Calculated properties

With MACE-MPA-0 (machine-learned potential), we obtain for InBNAs in #160 a ΔE_f of 0.18 eV per atom.

With PBEsol, we obtain for Li₂Ca₂AsP in #115 a ΔE_f of -0.97 eV per atom.

With LDA, we obtain for ScZn₂Ga in #123 a ΔE_f of -0.43 eV per atom.

With SG4, we obtain for Pb₃Ge₃S₂Se₂Te₂ in #8 a ΔE_f of -0.28 eV per atom.

With vdW-DF3-opt2, we obtain for Cu₂ScInS₃Te in #1 a ΔE_f of -0.78 eV per atom.

Calculations on CuInGa₄O₈ in #216 with PBEsol yield a ΔE_f of -1.67 eV per atom.

With PBEsol, we obtain for CaMnCoP₂ in #119 a ΔE_f of -0.95 eV per atom.

With vdW-DF3-opt2, we obtain for ZrTi₃Ge₂ in #107 a ΔE_f of -0.68 eV per atom.

Calculations on LaSrMgIn in #216 with PET-OMat-S (machine-learned potential) yield a ΔE_f of -0.29 eV per atom.

Calculations on Ge3Si5 in R3m with r2SCAN yield a ΔE_f of 0.01 eV per atom.

With PBEsol, we obtain for AlIn₅As₆ in #162 a ΔE_f of -0.03 eV per atom.

With HSE06, we obtain for GdTeSe₂O in #129 a ΔE_f of -1.56 eV per atom.

With LDA, we obtain for In₃Ga₂Al₂Sb₇ in #119 a ΔE_f of -0.13 eV per atom.

With PBEsol, we obtain for Ba₃SrPd₄Ag₂ in #5 a ΔE_f of -0.47 eV per atom.

With r2SCAN, we obtain for ScInO₃ in #31 a ΔE_f of -2.65 eV per atom.

With SCAN, we obtain for Na₅PS in #123 a ΔE_f of -0.78 eV per atom.

With HSE06, we obtain for AgCuSn in #44 (remark: doubtful: it includes the strain energy of another functional's geometry) a ΔE_f of 0.08 eV per atom.

With PBEsol, we obtain for Au₃Cu₅ in #65 a ΔE_f of -0.04 eV per atom.

With MACE-MPA-0 (machine-learned potential), we obtain for Cs₂KMoCl₆ in #225 a ΔE_f of -1.70 eV per atom.

Calculations on V₂TaSn in #63 with AM05 (remark: doubtful: it includes the strain energy of another functional's geometry) yield a ΔE_f of -0.12 eV per atom.

Calculations on Ba₄Au in #221 with SevenNet-0 (machine-learned potential) yield a ΔE_f of -0.28 eV per atom.

With r2SCAN, we obtain for P₃Cl in #36 (remark: doubtful: it includes the strain energy of another functional's geometry) a ΔE_f of 0.10 eV per atom.

With optB88-vdW, we obtain for V₂Ir₃Al in #123 (remark: doubtful: it includes the strain energy of another functional's geometry) a ΔE_f of -0.63 eV per atom.

Calculations on CdBe₄Te₅ in #119 with mBEEF (remark: doubtful: it includes the strain energy of another functional's geometry) yield a ΔE_f of -0.46 eV per atom.

With PBEsol, we obtain for Sr2SbH in P4/nmm a ΔE_f of -0.94 eV per atom.

With PBEsol, we obtain for LaRuBN in #129 a ΔE_f of -0.97 eV per atom.

With LDA, we obtain for CaAs2O6 in P-31m a ΔE_f of -2.13 eV per atom.

With PBEsol+D3(BJ), we obtain for SeP2O6F2 in P-3 (remark: doubtful: it includes the strain energy of another functional's geometry) a ΔE_f of -1.86 eV per atom.

Calculations on InGeAsS in #156 with rev-vdW-DF2 yield a ΔE_f of -0.29 eV per atom.

Calculations on In3GaAl2As6 in P3m1 with r2SCAN yield a ΔE_f of -0.44 eV per atom.

Calculations on Mg2NbCu3 in P4/mmm with AM05 yield a ΔE_f of 0.02 eV per atom.

With LDA, we obtain for Ba₂HfS₄ in #139 a ΔE_f of -2.22 eV per atom.